Computed values

* orthorhombic TiCrSi2 (space group No. 44): DFT (PBEsol) (remark: without LO-TO splitting) highest zone-center phonon 473 cm⁻¹
* hexagonal K3Mo2O7I (space group No. 194), Nb_Mo, 1 out of 4: DFT (PBEsol) lattice constant a 6.156 Å, lattice constant c 15.52 Å, mean distance from the doped site to its 4 nearest neighbours 1.863 Å, change in volume per atom 0.822 %
* ThCo2As2 (space group P4/nmm), (100) surface, 8.3 Å film: DFT-LDA density of states within about 0.2 eV of the Fermi level 0.824 states/eV per atom, spin polarisation near the Fermi level 3.02 %, largest spin moment on one atom 0.266 μB
* monoclinic Ga2TeSe (space group No. 8): MACE-MPA-0+D3(BJ) (machine-learned potential) bulk modulus 29 GPa
* trigonal TiMoSe2Te2 (space group No. 156), neutral V_Ti, relative to the pure elements, supercell of 24 atoms: r²SCAN+rVV10 (remark: doubtful: it includes the strain energy of another functional's geometry) formation energy 3.65 eV
* rhombohedral Sc2InAlO6 (space group No. 146), Sn_Sc (site 2 of 2), 1 out of 8: DFT (PBEsol) lattice constant a 5.256 Å, lattice constant c 13.99 Å, mean distance from the doped site to its 6 nearest neighbours 2.222 Å, change in volume per atom 1.159 %
* (100)-oriented orthorhombic Ga2Al3P3As2 surface (space group No. 44), 5.9-Å-thick slab: PBE0@PBE calculated smallest direct gap 1.927 eV
* Ni6PGaSn (space group P-6): DFT (PBE) volume 12.6 Å³ per atom